* hexagonal Au3Ag (#187): DFT (PBEsol) theoretical electronic band gap 0.00 eV
* rhombohedral ordered In0.4Al0.6As0.6P0.4 (#160): RS-DDH theoretical electronic band gap 2.06 eV
* tetragonal WCu2 (#139): HSEsol theoretical electronic band gap 0.00 eV
* trigonal ordered Al0.5Ga0.5P0.75As0.25 (#156): SCAN+rVV10 theoretical electronic band gap 1.70 eV
* orthorhombic HgZn2SSe2 (#44): PBE0 theoretical electronic band gap 2.03 eV
* Li4Zr2Se3S3 (Cm): PBEsol0+SOC theoretical electronic band gap 2.39 eV
* tetragonal WO3 (#130), +3% [110] uniaxial strain, lateral dimensions fixed: EV93 theoretical electronic band gap 1.02 eV [expt.: unstrained WO3 (phase not stated): band gap = 2.7 eV (indirect, approximate)]
* trigonal SrCa2O3 (#164), under 6 GPa: rSCAN theoretical electronic band gap 3.95 eV
* B2Se2ClF (Amm2): HSE06+D3 theoretical electronic band gap 3.18 eV
* tetragonal MnPd5P (#123), constrained to the MnNi5P lattice: hybrid DFT (HSE06) theoretical electronic band gap 0.00 eV
* orthorhombic Ti3Nb2Zn (#65): LDA (VWN) theoretical electronic band gap 0.00 eV
* orthorhombic Nb3RuCN2 (#71): HSE03 theoretical electronic band gap 0.00 eV